1. gaseous BMe3(NH3), name: amminetrimethylboron: G0W0@ωB97X-D3(BJ)//ωB97X-D3(BJ) (remark: not checked against measurements) binding energy of occupied level 9 (counted from the highest, with levels of like energy grouped) 21.1 eV, binding energy of occupied level 10 (counted from the highest, with levels of like energy grouped) 22.3 eV, binding energy of occupied level 11 (counted from the highest, with levels of like energy grouped) 29.8 eV